First-principles data

Q: What does optB88-vdW//rev-vdW-DF2 give for the dissociation of adsorbed HfF3 into adsorbed HfF2 and F on the Hf/N-terminated HfN(100) surface (remark: the same calculation in rev-vdW-DF2 missed its lab check)?
A: The activation barrier from the adsorbed reactant is 0.99 eV.

Q: What does optB88-vdW//rev-vdW-DF2 give for the reaction Ir(C2H4)2(acac)* → Ir(C2H4)(acac)* + C2H4* on Ir(111) precovered with 7.4 O per nm² (1.61 nm² cell, acac: acetylacetonate) (remark: the same calculation in rev-vdW-DF2 missed its lab check on clean surfaces' barriers)?
A: The activation barrier from the adsorbed reactant is 1.00 eV.

Task: estimate the r2SCAN+rVV10//rev-vdW-DF2 result for N2H4* → NH2NH* + H* on Ru(10-15) precovered with 8.9 O/nm² (in-plane cell area 1.35 nm²) (remark: the same calculation in rev-vdW-DF2 missed its lab check on clean surfaces' barriers; the layer rearranges into a higher form than its reference, and a lower one may exist; the search may have missed a lower arrangement of the layer).
Answer: activation barrier from the adsorbed reactant 1.44 eV, reverse activation barrier from the separately adsorbed products 0.74 eV and energy of the transition state less that on the clean surface, both relative to the gas 0.54 eV

Task: estimate the RPBE//rev-vdW-DF2 result for the reaction cyclo[C(CH2)CCHCHCH]* → cyclo[C(CH)CCHCHCH]* + H* on Si-terminated ZrSi2(021) (axes c < a < b) (remark: the barrier may be far too high, as the path may not begin at the reactant's lowest pose).
Answer: activation barrier from the adsorbed reactant 0.97 eV